Calculated properties

| Compound | Space group | Functional | Remark | Energy of mixing from MgRhZn and LiRhZn in the Amm2 structure [meV/atom] |
|---|---|---|---|---|
| Zn4Rh4Mg3Li | #8 | r²SCAN+SOC | doubtful: it includes the strain energy of another functional's geometry | 12.58 |